{"formula": "CrSb3S8", "sg": "R-3m", "xc": "r2SCAN meta-GGA", "remark": "doubtful: it includes the strain energy of another functional's geometry", "formation energy [eV per atom]": -0.4}